Computed values

a (112̄0)-oriented Mo₂Ru₃Ni surface (space group P6̄m2) (t_film = 5.4 Å) was studied in DFT-PBEsol, where its surface energy per unit area equals 2.99 J/m^2.
Within DFT-HSE06, a (110)-oriented TiPdZnAl surface (space group F4̄3m) (t_film = 4.4 Å) (remark: doubtful: it includes the strain energy of another functional's geometry) is found to have a surface energy per unit area of 1.49 J/m^2.